Calculated properties

| formula | case | theory | remark | result |
|---|---|---|---|---|
| amorphous ternary oxide containing gallium and zinc in a mole ratio of 2 to 1 | Ga atom (with a share of the trapped electrons; neighbours O at 1.89, 1.89 and 1.94 Å; nearest metal Ga at 2.43 Å; 1.22 Å from the defect) at an O vacancy holding one H (charge -1; as H on metal; the missing O was bonded to 3 Ga; nearest metals Ga at 1.2 Å, Ga at 1.8 Å, Ga at 2.8 Å, Ga at 2.9 Å and Zn at 3.5 Å) | r2SCAN | a learned potential made the glass; metals trap two of the electrons | gain ΔNs in sphere-integrated s-state occupation, referenced to the same atom in the defect-free system 0.06 |
| the reaction MoO2Cl2* → MoO2Cl* + Cl* on Mo(110) precovered with 14.3 Al per nm² | 1.12 nm² cell | harmonic transition-state theory on rev-vdW-DF2 | this method missed its lab check on clean surfaces' barriers; may be too fast, as any rise to the separated fragments isn't counted | log10 of the reactive sticking coefficient at 300 °C 0.0 |
| clean (001) surface of silicon with 2×1 periodicity | neutral S atom on Si's site, lateral cell area of 2.36 nm² | r2SCAN+rVV10 | the reference's carrier lies at the surface, so it depends on that one's depth | average sulfur–host bond length in the first atomic layer of the surface 2.34 Å; avg. S-host bond length (S in atomic layer 2) 2.40 Å; ⟨d(S–host)⟩, layer 9 2.35 Å |
| Ge–O bond cleavage in GeH(SiH3)2-OH (a cluster model of SiGe) by H3PO4 in aqueous solution | explicit solvation by 3 further H2O, 1 mol dm⁻³ etchant, by an associative mechanism | ωB97M-V/C-PCM//B3LYP-D4 | this method missed its lab check; the change with temperature is unreliable | common logarithm of the transition-state theory (TST) rate per bond per second in 1 molar etchant at 80 °C 4.6; common logarithm of the transition-state theory (TST) rate per bond per second in 1 molar etchant at 160 °C 4.4 |
| low-cristobalite SiO2(101) (single-silanol coverage: 4.9 nm⁻²) | band of the O-H stretch of hydrogen-bonded OH bonded to Si (the lower in wavenumber of 2 such; 2 modes per cell) at the reacting site after the step Ge-O-H* + HfCl4 → Ge-O-HfCl3* + HCl (earlier: GeCl4 binds at O-H and loses Cl as HCl, then H2O replaces the grafted group's Cl with OH, releasing HCl (three times)), A_cell = 1.6 nm² | PBEsol | not checked against measurements; the product may have lower forms; rough, from few k-points | IIR per cell (in-plane, x + y) 3000 km/mol |
| bond cleavage in Ta(CH3)2(NH2)Cl2* yielding Ta(CH3)2(NH)Cl2* + H* on ε-TaN(10-11) terminated by N atoms | - | rev-vdW-DF2 | this method missed its lab check; a bond is so stretched that an adsorbate may be little more than its pieces; the barrier may be far too high, as the path may not begin at the reactant's lowest pose | forward barrier Ea,fwd, referenced to the adsorbed reactant 1.40 eV |
| gaseous CF3OO | name: trifluoromethylperoxyl radical | binary-encounter-Bethe (BEB) theory on G0W0 levels//ωB97X-D3(BJ) | not checked against measurements | Maxwellian electron-impact ionization rate coefficient at Te = 2 eV 2.3e-17 m³/s; Maxwellian electron-impact ionization rate coefficient at Te = 3 eV 3.3e-16 m³/s; Maxwellian electron-impact ionization rate coefficient at Te = 5 eV 3.6e-15 m³/s; Maxwellian electron-impact ionization rate coefficient at Te = 10 eV 2.9e-14 m³/s |
| amorphous oxide with a metal composition of In:Ga:Zn = 1:1:4 | Zn atom (bonded to 4 O; 3.31 Å from the defect) at an O vacancy holding one H (charge -1; as H on metal; the missing O was bonded to 1 In and 2 Zn; nearest metals Zn at 1.6 Å, Zn at 1.8 Å, In at 1.8 Å, Zn at 2.8 Å and In at 2.9 Å) | HSE06 on r2SCAN geometries | such values missed their lab check; a learned potential made the glass; metals trap two of the electrons, and in HSE06 such forms are almost never as stable as charge +1 | ⁶⁷Zn quadrupolar coupling constant C_Q -24.5 MHz |
| reaction Ni(EtCp)2* → Ni(EtCp)* + (EtCp)* on Ni/Si-terminated NiSi(111) precovered with 5.2 Cl per nm² | lateral cell area: 1.54 nm² | optB88-vdW//rev-vdW-DF2 | the same calculation in rev-vdW-DF2 missed its lab check on clean surfaces' barriers; the layer rearranges into a higher form than its reference, and a lower one may exist; the search may have missed a lower arrangement of the layer; a lower path may have been missed; DFT didn't follow the whole path; the saddle is mainly another motion than the bond's breaking | forward barrier Ea,fwd, referenced to the adsorbed reactant 1.12 eV |
| baddeleyite-type HfO2 | W_{Hf}–V_{O} center, O site in a shell of 3 Hf, mean radius 2.08 Å, charge states -2 and -3 with net moments of 2 μB and 1 μB respectively | DD-r2SCAN | the spin is unsure; such values missed their lab check | E(q = -2, Req of q = -3) − E(q = -2, Req of q = -2) 0.81 eV; Huang-Rhys parameter for charge state -2, from the relaxed geometry of charge state -3 23; effective phonon energy at charge -2, -2/-3 configuration coordinate 28 meV; E(q = -3, Req of q = -2) − E(q = -3, Req of q = -3) 0.81 eV; Huang-Rhys parameter for charge state -3, from the relaxed geometry of charge state -2 22; effective phonon energy at charge -3, -2/-3 configuration coordinate 28 meV |
| polar orthorhombic (Pca21) Hf0.5Zr0.5O2 with Ge on 6.25% of the cation sites and Ti on 6.25% of the cation sites | stress-free, one quasi-random Hf14Zr14Ge2Ti2O64 cell, lowest unconstrained path found for polarization reversal in 32 formula units | r2SCAN | not checked against measurements; may be too low; the saddle is unconfirmed | switching barrier Eb 4.4 meV per formula unit |
| monoclinic As2Te3 | H_{i} | r2SCAN+rVV10 with HSE06 band edges | a lower state may be missing; unreliable, as a larger cell changes the relaxation energy greatly; this method missed its lab check on levels | Franck–Condon relaxation energy on electron trapping by the 0 charge state 0.13 eV |
| aqueous species Hf(C2H3NO2)(OH)4²⁻ | distorted octahedral, singlet, ligand bound by 1 O on N and 1 carbonyl O; ligand, in any protonation state: acetohydroxamate | ωB97M-V/SMD//B3LYP-D4 with no outer waters | - | IAO charge on Hf 1.62 e; intrinsic atomic orbital charge on the acetohydroxamate ligand -1.29 e; average IAO charge per hydroxide ligand -0.58 e; maximum hydrogen IAO charge 0.380 e |
| the reaction ZrCpCl3* + Al(CH3)2Cl* → ZrCpCl2* + Al(CH3)2Cl2* on Al-terminated D023-ZrAl3(110) | - | RPBE//rev-vdW-DF2 | further bonds break past the saddle | Ea relative to separately adsorbed reactants 1.18 eV |
| hydroxylated α-Al2O3(0001), with 15.3 bridging OH per nm² | surface O atom (bonded to H and 2 Al, and to W of the adsorbate; donating 2 H bonds to O; 0.1 Å below the adsorbate-free surface's top heavy atom; one of 2 alike) beside the adsorbed product of the step O-WCl4* + H2O → O-WCl3(OH)* + HCl (earlier: WCl5 binds at O-H and loses Cl as HCl), coverage 0.73 per nm² | r2SCAN+rVV10 | the product may have lower forms | length of the O–H bond 0.98 Å; length of the shortest oxygen–aluminum bond 1.88 Å; O-Al bond length (max) 2.00 Å; distance from surface O to the bonded W atom of the adsorbate 2.26 Å; min. donated HB length (H···O) 1.97 Å |
| (0001)-oriented wurtzite Al0.67Sc0.33N sandwiched between bottom Mo(110) and top W(110) in short circuit | 8 cation planes thick, ordered alloy with zigzag chains of the rarer cation, bcc Mo and bcc W strained to fit the film, abrupt single-domain model, at the top electrode | TASK on r2SCAN+rVV10 geometries | the same calculation in r2SCAN+rVV10 missed its lab check; includes any change in the interface's bonding | ferroelectric modulation of the electron barrier height (polarisation away from minus towards the electrode) -0.59 eV |